First-principles data

compound; space group; system; functional; mean separation of the defect's nitrogen atom from 3 neighbouring carbon atoms [Å]
C; Fd-3m, cubic; vacancy–N defect pair (V_C–N_C), almost C_3v-symmetric defect with charge -2; PBEsol at r2SCAN's lattice; 1.469